First-principles data

formula, space group, case, theory, remark, result
HfZr2CN2, P3m1, "neutral H interstitial (H_i), 24-atom cell", r2SCAN, -, average DOS within approximately ±0.4 eV of the Fermi level 0.279 states/eV per atom
CrMo3C2N2, P-3m1, -, PBEsol, doubtful, bulk modulus B 379 GPa
Sn2S3Se, Cm, "ultrathin sheet, 1 layer", r2SCAN+D3(BJ), -, energy of cleavage 0.28 J/m²
Zn2NCl, R3m, -, PET-OMAD-S+D3(BJ) (machine-learned potential), -, bulk modulus B 58 GPa